First-principles data

AlTaO4 [F-43m]
functional: DFT-PBEsol
formation energy from the elements: -2.8 eV per atom

ordered BeSn₀.₅Si₀.₅P₂ [I4̄]
functional: MACE-MPA-0 (machine-learned potential)
atomic volume: 18 A^3/atom

HfTaNbIr [F4̄3m]
functional: WC
formation energy from the elements: -0.4 eV per atom

ordered CaSn₀.₅Ge₀.₅S₂ [P2/m]
functional: GLLB-SC
electron effective mass: 0.34 m₀

VCo₂Zn [P4/mmm], sheared by +1.5% between the [110] and [001] axes
functional: OFR2
average DOS within approximately ±0.2 eV of the Fermi level: 1.078 states/eV per atom
average vF: 1.773 10⁵ m/s
ΔE vs. the undeformed cell: 0.735 meV per atom
tangential stress: 1.395 GPa

cadmium(II) oxide [F4̄3m]
functional: DFT-r2SCAN
Tr(κL)/3 at 300 K: 15.93 W/(m K)
κl,avg (300 K, no isotope scattering): 16.50 W/(m K)

Hf₄Mn [I4/m]
functional: r²SCAN+rVV10
atomic volume: 19 A^3/atom

Ca₃Ag₂Zn [Cmmm]
functional: WC
atomic volume: 24 A^3/atom